{"formula": "ZnGaInO4", "sg": "P2/m, no. 10", "case": "W_{In}-V_{Zn} complex, Ga and Zn ordered in rows, charge +1, on the In site with 6 O at 2.17 to 2.23 Å, atom: O with 1 W at 1.82 Å and 2 In at 2.24 to 2.28 Å, 1.8 Å from the defect", "xc": "PBEsol ΔSCF on r2SCAN geometries", "remark": "such values missed their lab check", "oxygen 1s core-electron binding energy minus its value at the same site in the defect-free lattice [eV]": 0.95, "O 1s BE shift referenced to the mean over O sites in the pristine host [eV]": 0.72}